Simulation summary

OH/NH-terminated β-Si3N4(0001) (6.0 and 6.0 nm⁻², respectively), ordered monolayer of the silanetriol C11H27NO3Si (O-H* + R-Si(OH)3 → O-Si(OH)2R* + H2O, R = 11-aminoundecyl), 4 molecules per nm², 2 per cell by optB88-vdW on rev-vdW-DF2 geometries (remark: not checked against measurements; the silanes aren't cross-linked; the uncoated surface has a lower, rebuilt form) => reaction energy per molecule (from the uncoated surface and the gas, negative if favourable) -1.84 eV
bare Ta(110), ordered monolayer of the alcohol C12H26O (R-OH → RO* + ½ H2, R = dodecyl), 4.35 molecules per nm², 1 per cell by r2SCAN+rVV10 on rev-vdW-DF2 geometries (remark: not checked against measurements) => reaction energy per molecule (from the uncoated surface and the gas, negative if favourable) -3.32 eV, work function of the uncoated surface 5.01 eV